Computed values

- VWS2Se2, sheet: PBE+rVV10L (remark: doubtful: the average over energy may be far from the value at the Fermi level itself, and can even change the other way) density of states N(E) averaged over approximately EF ± 0.2 eV 0.470 states/eV per atom
- Zr2Ti2VN5 in R-3m: DFT (PBE) density of states N(E) averaged over approximately EF ± 0.2 eV 0.472 states/eV per atom
- epsilon-Ag3Sn in Pmmn, #59, under biaxial strain of -1.5% in the (001) plane: PBE+D3 density of states N(E) averaged over approximately EF ± 0.2 eV 0.298 states/eV per atom
- tetragonal Ba2FeNbO6 in P4/mmm, #123: revPBE density of states N(E) averaged over approximately EF ± 0.2 eV 0.221 states/eV per atom, spin polarization near the Fermi level -56.29 %, maximum atom-resolved spin moment 3.619 Bohr magnetons